| formula | symmetry | functional | remark | highest optical phonon frequency at Γ [cm⁻¹] |
|---|---|---|---|---|
| Sc5GeTe4 | I4/m | PET-MAD-S 1.6 (machine-learned potential) | without LO-TO splitting | 250 |